Simulation summary

* tetragonal Fe2Co4SiAs in P4/mmm, #123: r²SCAN net moment 1.60 μB/atom
* Li2SnTeO6 in Pnn2: r²SCAN+rVV10 net moment 0.00 μB/atom
* 4H-SnS2: r²SCAN+rVV10 net moment 0.00 μB/atom
* triclinic TiNi15Cu14H16 in P1, #1: r²SCAN net moment 0.00 μB/atom
* tetragonal Cs3AgSn4 in P-4m2, #115: r²SCAN+rVV10 net moment 0.00 μB/atom
* tetragonal NiTi7O16 in P-4m2, #115: r²SCAN net moment 0.00 μB/atom
* Nb11N14 in R3: r²SCAN net moment 0.00 μB/atom
* hexagonal YCu2ScTeSe3 in P6_3mc, #186: HSE06 net moment 0.00 μB/atom
* trigonal Mg8Ni3CdSb3Te6 in P3m1, #156: r²SCAN net moment 0.00 μB/atom
* Y15ThN16 in Im-3m: r²SCAN net moment 0.00 μB/atom
* monoclinic Fe10O11 in C2, #5: r²SCAN+U+rVV10 net moment 0.00 μB/atom
* tetragonal Au2ThBr4Cl2 in P4_2/mnm, #136: r²SCAN+rVV10 net moment 0.00 μB/atom
* Ba2Nd2Zn2H in I-4: r²SCAN+rVV10 (remark: 4f moments left out; the magnetic order is undecided) net moment 0.11 μB/atom
* monoclinic Mg7Cd7Zn13SnTe28 in C2, #5: HSEsol net moment 0.00 μB/atom
* monoclinic YInWO6 in P2/c, #13: r²SCAN net moment 0.00 μB/atom
* cubic Nd2O3 in Ia-3, #206: r²SCAN (remark: 4f moments left out) net moment 0.00 μB/atom
* hexagonal Li2ZnO2 in P6_3/mmc, #194: r²SCAN+rVV10 net moment 0.00 μB/atom
* trigonal PdAu2 in P-3m1, #164: r²SCAN net moment 0.00 μB/atom
* orthorhombic Sm4Re3Al5 in C222_1, #20: r²SCAN (remark: 4f moments left out) net moment 0.00 μB/atom
* orthorhombic Rb2HgCd2Te4 in Ima2, #46: r²SCAN+rVV10 net moment 0.00 μB/atom
* FeTi6GeO16 in Pmmn: r²SCAN+U net moment 0.00 μB/atom
* triclinic TlBi7In3IrTa4O28 in P1, #1: HSE06 net moment 0.00 μB/atom
* trigonal YbBe11Se12 in P31m, #157: HSE06 net moment 0.00 μB/atom
* CeZr3C2N2 in P63mc: r²SCAN (remark: the magnetic order is undecided) net moment 0.04 μB/atom